Simulation summary

[PBEsol] silicon carbide (P3m1): ΔE (vs. P63mc phase) = 1.01 meV atom⁻¹